{"formula": "elementary step SiH2I2(ads) → SiHI2(ads) + H(ads) on PF3-precovered (2.9 nm⁻²) δ-Ni2Si(100) with Ni termination, indexed in the b < a < c setting", "case": "lateral cell area: 1.05 nm²", "xc": "r2SCAN+rVV10//rev-vdW-DF2", "remark": "the same calculation in rev-vdW-DF2 missed its lab check on clean surfaces' barriers; the layer rearranges into a higher form than its reference, and a lower one may exist; a pose with a barely broken bond is lower; an adsorbate has partly split; an adsorbed state may be short-lived; it may split as it lands", "activation barrier from the adsorbed reactant [eV]": 0.03}
{"formula": "*OCHCHCO → *OCCHCO + *H over Rh(100)", "xc": "rev-vdW-DF2", "remark": "this method missed its lab check", "activation barrier from the adsorbed reactant [eV]": 0.72, "energy of the transition state relative to the gas-phase reactant [eV]": -2.23}
{"formula": "reaction SiH3N(CH3)2* → SiH2N(CH3)2* + H* on Si-terminated CoSi2(111) precovered with 3.4 acac per nm²", "case": "1.49 nm² cell, acac: acetylacetonate", "xc": "RPBE//rev-vdW-DF2", "remark": "the surface itself rearranges; the layer rearranges into a lower form than its reference; an adsorbed state may be short-lived; it may split as it lands; the layer has a lower arrangement that the search missed; counts from the reactant's rearranged layer; the top may be too high, as its layer is in a higher form than the reactant's; the reactant is unbound in this method, so this means little", "activation barrier from the adsorbed reactant [eV]": 2.96}
{"formula": "AlH(CH3)2(ads) → Al(CH3)2(ads) + H(ads) on RuAl(100) (Al termination, Al precoverage 14.9 nm⁻²)", "case": "lateral cell area: 1.07 nm²", "xc": "r2SCAN+rVV10//rev-vdW-DF2", "remark": "the same calculation in rev-vdW-DF2 missed its lab check on clean surfaces' barriers; the barrier may be too high, as the path starts above the reactants' lowest state; the layer is metastable", "activation barrier from the adsorbed reactant [eV]": 0.34, "reverse activation barrier from the separately adsorbed products [eV]": 0.20, "energy of the transition state relative to the gas-phase reactant [eV]": -1.38, "energy of the transition state less that on the clean surface, both relative to the gas [eV]": -0.42}
{"formula": "surface reaction Si2Cl6(ads) → 2 SiCl3(ads) on Si-terminated TaSi2(10-12) with 2.6 N(CH3)2 per nm² coadsorbed", "case": "lateral cell area: 1.53 nm²", "xc": "r2SCAN+rVV10//rev-vdW-DF2", "remark": "the same calculation in rev-vdW-DF2 missed its lab check on clean surfaces' barriers; a lower path, on which other bonds change too, may exist; only an estimate, as no saddle converged", "activation barrier from the adsorbed reactant [eV]": 1.65, "energy of the transition state relative to the gas-phase reactant [eV]": 0.97, "energy of the transition state less that on the clean surface, both relative to the gas [eV]": 0.60}
{"formula": "loss of one H atom from adsorbed CH2C(CH)CH2 to the surface, forming CH2C(C)CH2* and H*, on Al-terminated Ni2Al3(10-11)", "xc": "rev-vdW-DF2", "remark": "this method missed its lab check", "activation barrier from the adsorbed reactant [eV]": 1.70}
{"formula": "the reaction Co(tmeda)Cl2* → Co(CH3N(CH2)CH2CH2N(CH3)CH3)Cl2* + H* on Co/Si-terminated CoSi(100) precovered with 10.2 H per nm²", "case": "1.56 nm² cell, tmeda: tetramethylethylenediamine", "xc": "r2SCAN+rVV10//rev-vdW-DF2", "remark": "the same calculation in rev-vdW-DF2 missed its lab check on clean surfaces' barriers; the slab's lower magnetic state isn't used", "activation barrier from the adsorbed reactant [eV]": 1.79, "energy of the transition state relative to the gas-phase reactant [eV]": 0.99}
{"formula": "reaction Al(N(CH3)2)I2* → Al(N(CH3)2)I* + I* on Al/Cu-terminated η2-CuAl(001) (axes b < c < a)", "xc": "RPBE//rev-vdW-DF2", "activation barrier from the adsorbed reactant [eV]": 0.31, "energy of the transition state relative to the gas-phase reactant [eV]": -1.18}
{"formula": "the reaction SiH3I* → SiH3* + I* on Ni/Si-terminated NiSi(010) (axes b < a < c)", "xc": "r2SCAN+rVV10//rev-vdW-DF2", "remark": "the same calculation in rev-vdW-DF2 missed its lab check; it probably has a faster way to split; the top lies below the separated reactants or products", "activation barrier from the adsorbed reactant [eV]": -0.01, "energy of the transition state relative to the gas-phase reactant [eV]": -1.37}
{"formula": "the reaction Hf(NH)Br* → Hf(HBr)N* on Hf/N-terminated HfN(100)", "xc": "r2SCAN+rVV10//rev-vdW-DF2", "remark": "the same calculation in rev-vdW-DF2 missed its lab check; the path's real top is probably higher; only an estimate, as no saddle converged", "activation barrier from the adsorbed reactant [eV]": 3.67}
{"formula": "SiBrN(CH3)2(ads) → N(CH3)2(ads) + SiBr(ads) on ZrSi2(021) (Si termination, axis order c < a < b)", "xc": "RPBE//rev-vdW-DF2", "activation barrier from the adsorbed reactant [eV]": 0.58}
{"formula": "RhCl(CO)2(ad) → RhCl(CO)(ad) + CO(ad) on RhSi(011) (MnP prototype, axis lengths b < a < c, Si-terminated) with Si precoverage 12.6 nm⁻²", "case": "lateral cell area: 1.58 nm²", "xc": "RPBE//rev-vdW-DF2", "remark": "the surface itself rearranges; an adsorbed state may be short-lived; it may split as it lands; the search may have missed a lower arrangement of the layer; only an estimate, as no saddle converged", "activation barrier from the adsorbed reactant [eV]": 0.95}
{"formula": "splitting of adsorbed Ir(acac)(CO)2 into Ir(CH3C(O)CC(CH3)O)(CO)2* and H* on Ir(111) with a preadsorbed NH density of 5.6 per nm²", "case": "1.61 nm² cell, acac: acetylacetonate", "xc": "rev-vdW-DF2", "remark": "this method missed its lab check on clean surfaces' barriers; the layer has a lower arrangement that the search missed; the barrier may be far too high, as the path may not begin at the reactant's lowest pose; the layer rearranges into a higher form than its reference, and a lower one may exist; the search may have missed a lower arrangement of the layer", "activation barrier from the adsorbed reactant [eV]": 1.28, "energy of the transition state relative to the gas-phase reactant [eV]": -1.12}
{"formula": "elementary step RuF5(ads) → RuF4(ads) + F(ads) on CsCl-structured RuSi(110) terminated by both Ru and Si, at N(CH3)2 precoverage of 3.1 nm⁻²", "case": "lateral cell area: 0.97 nm²", "xc": "rev-vdW-DF2", "remark": "this method missed its lab check on clean surfaces' barriers; an adsorbed state may be short-lived; the saddle has no imaginary mode on a rigid slab", "activation barrier from the adsorbed reactant [eV]": 0.07}
{"formula": "fragmentation of surface-bound Ni(cyclo[CCHCHCHCH])(NO) into Ni(NO) and cyclo[CCHCHCHCH] adsorbates on aluminum-terminated NiAl(100)", "xc": "r2SCAN+rVV10//rev-vdW-DF2", "remark": "the same calculation in rev-vdW-DF2 missed its lab check; an adsorbate's ring lies on the surface, and has nearly left its metal; a lower path, on which other bonds change too, may exist", "activation barrier from the adsorbed reactant [eV]": 0.93}
{"formula": "the reaction Ru(EtCp)2* → Ru(cyclo[C(CH2CH3)CCHCHCH])(EtCp)* + H* on Ru(10-15) precovered with 5.9 CO per nm²", "case": "1.69 nm² cell", "xc": "RPBE//rev-vdW-DF2", "remark": "an adsorbate's ring lies on the surface, and has nearly left its metal; the barrier may be too low, as DFT didn't follow the whole path; the reactant is unbound in this method, so this means little", "activation barrier from the adsorbed reactant [eV]": 0.19}